the aqueous equilibrium [Te(HO2)(OH)3] ⇌ [TeO(HO2)(OH)2]⁻ + H⁺ (ligand, in any protonation state: peroxide) was studied in ωB97M-V/SMD//B3LYP-D4 with no outer waters and a literature proton hydration energy (remark: this method missed its lab check; the method's mean absolute error on like measurements is 4.1 log units), where its acid dissociation exponent at 25 °C equals 6.5 and its standard reaction Gibbs energy at 25 °C equals 37.3 kJ mol⁻¹.

Within a mean-field microkinetic model on rev-vdW-DF2 (worse than guessing on published processes), thermal ALD of ruthenium on Ru(0001) with Ru(CO)5 as the precursor, followed by O2 and then CH3OH (doses: 10 Pa for 2 s then 100 Pa for 10 s then 100 Pa for 10 s, with 5 s purges) (remark: this model missed its lab check; the model has no sink for the precursor's carbon, so any that stays limits growth; no sign that the precursor is stable; rests on which adsorbates are assumed to crowd each other; the film may be impure) is found to have an upper temperature limit of the ALD window (scanned from 50 to 400 °C) of 75 °C.